With rev-vdW-DF2, we obtain for rock-salt GeSe (space group Fm-3m) an energy of formation of -0.25 eV per atom. In experiments on GeSe (Pnma), the formation enthalpy is -50.3 kJ/mol (298.15 K). With DFT-PBEsol, we obtain for tetragonal TiCaO3 perovskite (-0.75% uniaxial strain along [110]) (remark: doubtful) a mean electron mass of 0.76 electron masses. With DFT-PBEsol, we obtain for TaMnCo2 (space group P4/mmm) (spins parallel) a largest spin moment on one atom of 1.886 μB, a density of states within about 0.4 eV of the Fermi level of 1.086 states/eV per atom and a spin polarisation near the Fermi level of -11.19 %. Calculations on NiCuRh8 (space group P4/mmm) (at 4 GPa) with DFT-r2SCAN yield a reflectance at 589 nm of 80.94 %, a refractive index at 589 nm of 2.119, an extinction coefficient at 589 nm of 5.895, a refractive index at 193 nm of 0.743 and an extinction coefficient at 193 nm of 2.092. With DFT-r2SCAN, we obtain for C16H16N2Se4 (space group P-1) a mean electronic relative permittivity of 3.761 and a long-wavelength refractive index (mean over directions) of 1.939. With PBEsol+D3(BJ), we obtain for Ga4InPAs4 (space group R3m) (remark: doubtful: it includes the strain energy of another functional's geometry) an energy of formation of -0.24 eV per atom. Calculations on PdMnZr4P2 (space group Pm) with DFT-PBEsol yield an energy of formation of -0.92 eV per atom. Calculations on Al5GaPN2Sb3 (space group Cm) with SevenNet-0 (machine-learned potential) yield an energy of formation of -0.27 eV per atom. With DFT-r2SCAN, we obtain for MoNb2Si2 (space group P4/mbm) a density of 7.325 g/cm³, a mean distance to the nearest neighbour of 2.512 Å, a lattice constant a of 6.587 Å, a lattice constant c of 3.531 Å and a mean distance from the Nb site to its 6 nearest neighbours of 2.631 Å. With DFT-HSE06, we obtain for AuCuCs2I6 (space group I4/mmm) a lattice constant a of 8.389 Å, a lattice constant c of 12.30 Å, a density of 4.940 g/cm³ and a mean distance to the nearest neighbour of 2.909 Å. Calculations on Ti (space group Pm-3n) with PBEsol+SOC yield a net moment of 0.53 μB per atom. Calculations on PtU (space group Cmcm) (+2.4% biaxial strain in the (001) plane) with TM (remark: doubtful: a label or description may not fit the structure that was computed) yield a largest spin moment on one atom of 1.352 μB.